Compound, Space group, System, Theory, Remark, Result
clean m-HfO2(-111), -, "N atom (bonded to 2 C and Hf, and to Hf of the surface; N-C 1.47 Å, N-Hf 2.28 Å, N-surface Hf 2.29 Å) of intact adsorbed HfCp(NMe2)3, coverage 0.76 per nm²", r²SCAN on r²SCAN+rVV10 geometries, -, "Bader charge of N (ground state) -1.30 e; Bader charge of N (with the core hole, counting its charge) -1.21 e; adsorbate's gain of Bader electrons with the core hole (which overstates the charge transfer) 0.21"
a-Si3N4 with 4.3 NH2/nm² and 4.3 NH/nm², -, "surface N atom (bonded to 2 H and Si, and to In of the adsorbate; 0.9 Å below the adsorbate-free surface's top heavy atom) beside intact adsorbed InMe3, coverage 0.86 per nm²", r²SCAN on r²SCAN+rVV10 geometries, "one small patch, and a learned potential made the glass; the surface is metastable, as it has a lower form; at best metastable, as a reacted form is lower", "Bader charge of N (ground state) -1.59 e; Bader charge of N (with the core hole, counting its charge) -1.44 e"
wurtzite GaN, P63mc, "P on N's site next to a vacancy of N, charge +3, atom: N with 4 Ga at 1.88 to 2.03 Å, 3.2 Å from the defect", r2SCAN, -, Bader charge of N (ground state) -1.60 e; change in the Bader charge of N (from the perfect crystal) 0.01 e
"AlN(0001), with NH2 on three in four of the top Al atoms and NH3 on the rest", -, "surface N atom (bonded to 2 H and N; accepting an H bond from N, donating an H bond to F; 1.1 Å above the adsorbate-free surface's top heavy atom) beside reacted F2 (split into HF (with H from the slab, with no bond to the surface) and F (on Al)), coverage 1.00 per nm²", r²SCAN on r²SCAN+rVV10 geometries, the slab has an unscreened polarization field; other products may be lower, "Bader charge of N (ground state) -0.80 e; Bader charge of N (with the core hole, counting its charge) -0.94 e"
"dried non-crystalline SiO2 with strained, surface-exposed Si and free OH at an areal density of 1.4 nm⁻²", -, "N atom (in C6H16HfN2; bonded to 2 C and Hf) of reacted Hf(NEtMe)4 (split into C6H16HfN2 (on O and Si) and 2 × C3H8N (on Si)), coverage 0.69 per nm²", r²SCAN on r²SCAN+rVV10 geometries, "one small patch, and a learned potential made the glass; the surface is metastable, as it has a lower form; other products may be lower", "Bader charge of N (ground state) -1.33 e; Bader charge of N (with the core hole, counting its charge) -1.21 e; adsorbate's gain of Bader electrons with the core hole (which overstates the charge transfer) 0.21"
"Ru(0001), with a full layer of H in fcc hollows", -, "N atom (in C11H24HfN3, which has no bond to the surface; bonded to H, 2 C and Hf) of reacted HfCp(NMe2)3 (turned into C11H24HfN3 (with H from the slab, with no bond to the surface)), coverage 0.99 per nm²", r²SCAN on r²SCAN+rVV10 geometries, other products may be lower, Bader charge of N (ground state) -1.23 e